First-principles data

crystal & space group & case & functional & remark & reaction energy for O₂ evolution [eV per molecule] \\
\hline
Pt2Ga2O7 & C2/m & species: O2, start: crystal & r2SCAN & the crystal is unstable & 0.98 \\